Computed values

Crystal & Space group & Functional & Remark & Energy of formation [eV per atom] \\
\hline
Fe2RuAl3 & P4/mmm & PBEsol & doubtful: it relaxed to a cell whose proportions differ from the given one's by over 8% & -0.44 \\
CsLaCdSe$_3$ & Cmcm & HSE06 & - & -1.61 \\
K$_2$Se$_5$ & C2/m & LDA & - & -0.67 \\
UNi$_6$Ge$_6$ & P6/mmm & r2SCAN & - & -0.24 \\
Ga5P2AsSb2 & Imm2 & PET-OMAD-S (machine-learned potential) & - & -0.23 \\
HfRh$_5$ & Cmmm & PBEsol & - & -0.47 \\
ordered InAs$_{0.2}$Sb$_{0.8}$ & I$\bar{4}$ & LAK & - & -0.35 \\
Nb$_2$Ta$_4$Mo$_3$ & P$\bar{3}$m1 & SevenNet-0 (machine-learned potential) & - & -0.19 \\